Simulation summary

crystal & symmetry & system & observed & method & remark & result \\
\hline
Ni$_{2}$Cu$_{3}$Bi & No. 129 & - & - & DFT-r2SCAN & - & ρ 9.65 g/cc; energy relative to the most stable decomposition products 57 meV atom⁻¹; energy of cohesion 3.82 eV/atom; total density of states (TDOS) at E$_{F}$ 0.56 per eV per atom \\
FeZr$_{4}$Ru$_{3}$Te$_{4}$ & No. 121 & - & - & r²SCAN+rVV10 & - & ρ 8.52 g/cc; energy relative to the most stable decomposition products 73 meV atom⁻¹; energy of cohesion 5.64 eV/atom \\
LiCaAlN2 & Pmc21 & (010) surface & - & DFT-r2SCAN & - & surface energy 0.83 J/m² \\
Ca$_{2}$AcPI$_{4}$ & No. 156 & - & - & HSEsol & - & V/N 38.4 Å³ per atom \\
Nb$_{4}$MoGe$_{5}$Sb$_{5}$ & No. 129 & - & - & DFT-r2SCAN & - & rigidity modulus 86 GPa; E 213 GPa \\
HfW$_{3}$N$_{6}$ & No. 193 & - & - & DFT-r2SCAN & - & rigidity modulus 145 GPa; E 362 GPa \\
Li$_{8}$NiMn$_{3}$O$_{12}$ & No. 3 & - & - & r²SCAN+rVV10 & the magnetic order is undecided & largest atom-resolved magnetic moment 2.48 μB; saturation magnetization 0.18 T; energy change from FM to the most stable non-FM ordering -2 meV per magnetic atom \\
thallium niobate & No. 14 & - & - & DFT-HSE06 & - & calculated direct gap E$_{g}$^dir 3.30 eV; calculated E$_{g}$ (with SOC) 3.10 eV \\
KLaTi$_{2}$Bi$_{2}$O$_{2}$ & No. 129 & - & - & r²SCAN+rVV10 & - & calculated bandgap 0.00 eV \\
KNaZnSiSe$_{4}$ & No. 125 & - & - & DFT-HSE06 & - & calculated bandgap 3.00 eV \\
MgFe$_{5}$O$_{9}$ & No. 2 & - & - & r²SCAN+U & - & incompressibility 194 GPa \\
Cr$_{12}$FeSi$_{26}$ & No. 87 & - & - & DFT-r2SCAN & - & ρ 5.17 g/cc; energy relative to the most stable decomposition products 24 meV atom⁻¹; energy of cohesion 4.55 eV/atom; total density of states (TDOS) at E$_{F}$ 0.15 per eV per atom \\
alpha-alumina & No. 167 & - & shear modulus = 152 GPa (α, 99.5% purity commercial ceramic), Young's modulus = 390 GPa (99% Al2O3 ceramic) & DFT-r2SCAN & - & rigidity modulus 165 GPa; E 407 GPa \\
BaSrCaH$_{4}$Cl$_{2}$ & No. 107 & - & - & DFT-r2SCAN & - & incompressibility 41 GPa \\
PbHf$_{2}$O$_{6}$ & No. 60 & - & - & DFT-HSE06 & - & calculated direct gap E$_{g}$^dir 3.71 eV; calculated E$_{g}$ (with SOC) 3.69 eV \\
CsPt$_{4}$CdB$_{2}$ & No. 121 & - & - & DFT-r2SCAN & - & rigidity modulus 25 GPa; E 69 GPa \\
AlTa$_{2}$N$_{3}$ & No. 194 & V$_\text{N}^{0}$ & - & DFT-r2SCAN & - & M$_{tot}$(with vacancy) − M$_{tot}$(pristine) 0.00 μB \\
Sc2AsP & Fd-3m & - & - & DFT-r2SCAN & - & rigidity modulus 65 GPa; E 159 GPa \\
Rb3AlO3 & C2/m & - & - & DFT-r2SCAN & - & V/N 19.4 Å³ per atom \\
SrIrO$_{4}$ & No. 62 & - & - & DFT-HSE06 & - & calculated bandgap 1.39 eV \\
Sc$_{2}$GeSe & No. 141 & - & - & DFT-r2SCAN & - & incompressibility 82 GPa \\
Zr$_{3}$W$_{2}$N$_{6}$ & No. 166 & - & - & DFT-r2SCAN & - & rigidity modulus 42 GPa; E 113 GPa \\
TlV3O8 & P21/m & - & - & HSE06 under pressure (with r²SCAN+rVV10's cells and pressures) & - & HSE06 volume deformation potential of the minimum direct band gap 6.08 eV \\
HfTa$_{2}$Ge & No. 86 & - & - & r²SCAN+rVV10 & - & ρ 14.17 g/cc; energy relative to the most stable decomposition products 81 meV atom⁻¹; energy of cohesion 7.27 eV/atom; total density of states (TDOS) at E$_{F}$ 0.60 per eV per atom \\